DFT results

Within HSE06, the (001) surface of Hf2IrPd [C2/m] (19.9 Å film) is found to have a work function Φ of 4.24 eV.